RPBE//rev-vdW-DF2 gives CHNH2 adsorbed on the Ru(10-11) surface (remark: the same calculation in rev-vdW-DF2 missed its lab check) an E_f [CH4(g)/NH3(g)/H2(g) reference] of 1.12 eV.